PtPdSe2S2 [C2/m, monoclinic] was studied in r2SCAN+D3(BJ), where its density equals 6.904 g/cm³, its mean nearest-neighbour distance equals 2.423 Å, its lattice parameter a equals 11.44 Å, its unit cell dimension b equals 3.582 Å, its c equals 6.233 Å and its lattice angle β of the conventional cell equals 99.37 °.